{"formula": "HfCu4Zn4", "sg": "I4/mmm", "case": "(110) surface, 11.9 Å film", "xc": "PBEsol", "density of electronic states g(E) within roughly 0.2 eV on either side of the Fermi level [states/eV per atom]": 0.448}
{"formula": "HfNb2CN2", "sg": "#107", "case": "(110) surface plane, 11.1 Å thick film", "xc": "HSE06", "density of electronic states g(E) within roughly 0.2 eV on either side of the Fermi level [states/eV per atom]": 0.196}
{"formula": "Nb2In5", "case": "(100) film, about 10 Å thick, with Al for the outermost In", "xc": "HSEsol", "density of electronic states g(E) within roughly 0.2 eV on either side of the Fermi level [states/eV per atom]": 0.507}
{"formula": "ScIrCoIn", "sg": "#216", "case": "(110) surface plane, 6.7 Å thick film", "xc": "r2SCAN", "density of electronic states g(E) within roughly 0.2 eV on either side of the Fermi level [states/eV per atom]": 0.709}